1. (11-20)-oriented HfN2Zr surface (P-6m2), film thickness 7.8 Å: PBE work function 3.2 eV
2. K (Im-3m), (111) surface, 7.6 Å film: revPBE (remark: doubtful: the k-mesh, or the interpolation on it, may be too coarse) density of states within about 0.2 eV of the Fermi level 0.777 states/eV per atom